We ran r2SCAN on BaMn₂Ge₂ (I4/mmm) and found that its volume is 21.9 Å³/atom.

When SrCaAu2Al2 (P-3m1) is calculated with r2SCAN, the volume is 23.8 Å³/atom.